OFR2 run on trigonal CuLuSe2 (space group P3m1), with the lattice vectors of CuGaSe2 finished: computed smallest direct gap = 0.631 eV
PBEsol run on monoclinic K2Cd2OSe2 (space group C2/m) finished: computed smallest direct gap = 1.298 eV